First-principles data

Compound; Space group; Method; Width of hyperbolic range [eV]; Mean interband ε2 from 800 to 2500 nm
tetragonal PtTl2; I4/mcm, No. 140; DFT-r2SCAN; 0.00; 62
tetragonal Ca2Pt3AgSn4; P-4m2, No. 115; DFT-r2SCAN; 0.00; 34
monoclinic Na2Au2Si; C2/c, No. 15; DFT-r2SCAN; 0.00; 25
tetragonal V2NiCu; P4/mmm, No. 123; DFT-r2SCAN; 0.00; 45